Ti2CrN3 (space group P-3m1, trigonal), neutral Vac_Cr defect, 48 atoms per supercell
functional: optPBE-vdW
density of states N(E) averaged over approximately EF ± 0.4 eV: 0.395 states/eV per atom
DOS spin polarization near EF: -4.80 %
net spin magnetization integrated over the cell: 15.51 μ_B
largest atomic spin magnetic moment: 2.386 μ_B

V3Al (space group Pm-3n, cubic), In_Al defect, site fraction 1/8
functional: r²SCAN
density of states N(E) averaged over approximately EF ± 0.4 eV: 1.366 states/eV per atom

ScCr2Pd9 (space group P4/mmm, tetragonal)
functional: r²SCAN
remark: not the ground state
density of states N(E) averaged over approximately EF ± 0.4 eV: 1.002 states/eV per atom
DOS spin polarization near EF: 35.67 %
largest atomic spin magnetic moment: 3.454 μ_B

Ta2V4RhNi (space group Pm, monoclinic)
functional: GGA-PBEsol
density of states N(E) averaged over approximately EF ± 0.4 eV: 1.061 states/eV per atom
modulus of rigidity (Hill average): 102.0 GPa
Hill-averaged Young's modulus: 265.6 GPa
highest zone-center phonon frequency of the computed cell: 348.9 cm-1
ΔE_mix vs. Pm-3 V6RhNi and Pm-3 Ta6RhNi: 33.46 meV/atom
Poisson's ratio (Hill): 0.303

ordered CoAs0.25Sb0.75 (space group Pmm2, orthorhombic), P_As defect, site fraction 1/4
functional: BEEF-vdW
density of states N(E) averaged over approximately EF ± 0.4 eV: 0.701 states/eV per atom

Ta4N5 (space group I4/m, tetragonal), Sb_Ta defect, x_Sb = 25%
functional: r²SCAN
density of states N(E) averaged over approximately EF ± 0.4 eV: 0.232 states/eV per atom

HfTiMoCu (space group P4mm, tetragonal)
functional: HSE
density of states N(E) averaged over approximately EF ± 0.4 eV: 0.713 states/eV per atom

Ti3FeIr2 (space group P4/mmm, tetragonal)
functional: HSE12
density of states N(E) averaged over approximately EF ± 0.4 eV: 0.319 states/eV per atom

Zr3Ti4NiSi8 (space group Pm, monoclinic), neutral Vac_Zr defect (site 2 of 3), 32 atoms per supercell
functional: DFT-LDA
density of states N(E) averaged over approximately EF ± 0.4 eV: 0.523 states/eV per atom

tetragonal Pt2Si, Sb_Pt defect, x_Sb = 12.5%
functional: r²SCAN
density of states N(E) averaged over approximately EF ± 0.4 eV: 0.388 states/eV per atom

In6P2As3Sb (space group P3m1, trigonal)
functional: BEEF-vdW
density of states N(E) averaged over approximately EF ± 0.4 eV: 0.476 states/eV per atom

FeCoNiAl (space group F-43m), Ru substituting for Co, 1 in 8
functional: r²SCAN
density of states N(E) averaged over approximately EF ± 0.4 eV: 0.595 states/eV per atom
DOS spin polarization near EF: -51.94 %
largest atomic spin magnetic moment: 3.187 μ_B

Sc4SiTe3 (space group P2/c, monoclinic), neutral Sc_Te defect (site 2 of 3), 32 atoms per supercell
functional: MS-B86bl
density of states N(E) averaged over approximately EF ± 0.4 eV: 0.563 states/eV per atom

Y3Ru2Al9 (space group Immm, orthorhombic), neutral Vac_Al defect (8-fold site), 28 atoms per supercell
functional: r²SCAN
remark: doubtful: the average over energy may be far from the value at the Fermi level itself, and can even change the other way
density of states N(E) averaged over approximately EF ± 0.4 eV: 0.487 states/eV per atom

ordered NbWS3.5Te0.5 (space group P3m1, trigonal), Sb_W defect (site 2 of 2), site fraction 1/6
functional: MS0
density of states N(E) averaged over approximately EF ± 0.4 eV: 0.485 states/eV per atom

Ti2MoC3 (space group Pnma, orthorhombic)
functional: r²SCAN
density of states N(E) averaged over approximately EF ± 0.4 eV: 0.329 states/eV per atom

Pt2Pd8Sn (space group P-1, triclinic), neutral Sn_Pt defect, 33 atoms per supercell
functional: r²SCAN
density of states N(E) averaged over approximately EF ± 0.4 eV: 0.954 states/eV per atom

HfTiCr4 (space group F-43m), neutral Cr-on-Ti antisite, 24-atom cell
functional: r²SCAN+rVV10
density of states N(E) averaged over approximately EF ± 0.4 eV: 0.635 states/eV per atom

SnGe11 (space group C222, orthorhombic)
functional: GFN1-xTB (tight binding)
density of states N(E) averaged over approximately EF ± 0.4 eV: 0.069 states/eV per atom

Ti6InSb2 (space group P-62m), Bi substituting for Sb, 25% Bi
functional: HSE
density of states N(E) averaged over approximately EF ± 0.4 eV: 0.428 states/eV per atom

Nb4ZnSi (space group P4/mcc), neutral Nb vacancy, 24-atom cell
functional: r²SCAN
density of states N(E) averaged over approximately EF ± 0.4 eV: 0.704 states/eV per atom

VW2 (space group I4/mmm, tetragonal), Ti_V defect, site fraction 1/9
functional: BEEF-vdW
density of states N(E) averaged over approximately EF ± 0.4 eV: 0.640 states/eV per atom

TiNbSi2As2 (space group P4mm, tetragonal), Mo_Ti defect, site fraction 1/4
functional: DFT-LDA
density of states N(E) averaged over approximately EF ± 0.4 eV: 0.293 states/eV per atom

CaLaAgSi3 (space group Fmmm, orthorhombic), Al_Si defect (site 1 of 2), site fraction 1/12
functional: r²SCAN+SOC
density of states N(E) averaged over approximately EF ± 0.4 eV: 0.339 states/eV per atom

ordered Ta0.25Nb0.75Se2 (space group R3m, rhombohedral)
functional: rev-vdW-DF2
remark: doubtful: the cells may differ in a second way, such as a distortion that only some of them made, so their differences needn't come from the stated change
density of states N(E) averaged over approximately EF ± 0.4 eV: 0.710 states/eV per atom
ΔE_mix vs. R3m TaSe2 and R3m NbSe2: -1.382 meV/atom

Y8CuAu5Zn2 (space group I4/mmm, tetragonal)
functional: BEEF-vdW
density of states N(E) averaged over approximately EF ± 0.4 eV: 0.749 states/eV per atom

FePd6Zn5 (space group C2/m, monoclinic)
functional: GGA-PBEsol
density of states N(E) averaged over approximately EF ± 0.4 eV: 0.426 states/eV per atom
DOS spin polarization near EF: -44.15 %
largest atomic spin magnetic moment: 3.131 μ_B

ScNiZn3 (space group Pm-3m, cubic), neutral Zn_i defect, 30 atoms per supercell
functional: SCAN
density of states N(E) averaged over approximately EF ± 0.4 eV: 0.415 states/eV per atom

ScTiAg4 (space group P4/mmm, tetragonal), Pd_Ag defect (next to 5 Ag, 4 Sc and 1 Ti), site fraction 1/16
functional: r²SCAN
density of states N(E) averaged over approximately EF ± 0.4 eV: 0.429 states/eV per atom
DOS spin polarization near EF: 10.80 %
net spin magnetization integrated over the cell: 3.496 μ_B
largest atomic spin magnetic moment: 0.822 μ_B

Ba3Ga2GeSi (space group C2/c)
functional: r²SCAN
density of states N(E) averaged over approximately EF ± 0.4 eV: 0.387 states/eV per atom

Nb3Ru4In (space group R-3m, rhombohedral), Pt_Ru defect (next to 1 In, 7 Nb and 6 Ru), site fraction 1/16
functional: SCAN+rVV10
density of states N(E) averaged over approximately EF ± 0.4 eV: 0.754 states/eV per atom

Ba2AgZn3Sb4 (space group C222, orthorhombic), Ge_Sb defect (site 1 of 3), site fraction 1/12
functional: r²SCAN
remark: doubtful
density of states N(E) averaged over approximately EF ± 0.4 eV: 0.210 states/eV per atom